Simulation summary

DFT-r2SCAN predicts that a (001)-oriented surface of Pd2Ag2Al [I4/mmm] has a surface energy of 1.0 J/m².
r2SCAN+rVV10 predicts that ordered ZnSe0.2S0.8 [I-4m2] has a density of 4.44 g/cm³, an energy above competing phases of 6 meV/atom and a cohesive energy of 3.27 eV/atom.
r2SCAN+U predicts that ScWO4 [Cmmm] (remark: without scattering by spins) has a lattice thermal conductivity along a at 300 K by the Boltzmann equation in r2SCAN+U of 16.14 W/(m K), a lattice thermal conductivity along b at 300 K by the Boltzmann equation in r2SCAN+U of 14.08 W/(m K), a lattice thermal conductivity along c at 300 K by the Boltzmann equation in r2SCAN+U of 31.84 W/(m K), a lattice thermal conductivity in its best direction at 300 K by the Boltzmann equation in r2SCAN+U of 31.84 W/(m K) and a mean lattice thermal conductivity with one isotope of each element at 300 K by the Boltzmann equation in r2SCAN+U of 20.79 W/(m K).
phonons alone in r2SCAN, at 300 K predicts that Sc5GeSe5 [C2/m] has a mean free path of electrons at 300 K in r2SCAN of 12.1 nm.
DFT-HSE06 gives Na2PdS2 [Cmc2_1] a calculated band gap of 2.0 eV.
r2SCAN+rVV10 gives CuAl2-type Ta2Ni a density of 15.19 g/cm³, an energy above competing phases of -58 meV/atom, a cohesive energy of 7.45 eV/atom and a states at Fermi level of 0.84 per eV per atom.
AMSET without the carriers' screening of phonons (r2SCAN's bands fitted to HSE06's, with spin-orbit coupling) predicts that La3Au3Sb4 [I-43d] has a share of polar phonons in the pure crystal's scattering of holes at 900 K of 94 %, a ratio of the best axis's peak power factor with holes at 900 K by AMSET to the worst axis's at that doping of 1.0, a peak power factor with holes at 900 K by AMSET along the best axis of 44.3 μW/(cm K²), a conductivity with 10¹⁹ holes per cm³ at 900 K by AMSET of 32 S/cm and a mobility with 10¹⁹ holes per cm³ at 900 K by AMSET of 19 cm²/(V s).
DFT-r2SCAN gives a (010)-oriented surface of LaNi4Pt [Cmmm] a surface energy of 1.8 J/m².
r2SCAN+rVV10 gives La10Sn4O3 [I4/mmm] a bulk modulus of 71 GPa.
r2SCAN+D4 gives CuAlGeS4 [I-4] a shear modulus of 35 GPa and a Young's modulus of 86 GPa.
DFT-r2SCAN gives HfTi2N4 [Pnma] a density of 7.66 g/cm³, an energy above competing phases of 76 meV/atom and a cohesive energy of 6.67 eV/atom.
DFT-r2SCAN predicts that RbCuHfSe3 [P21/m] has a shear modulus of 21 GPa and a Young's modulus of 52 GPa.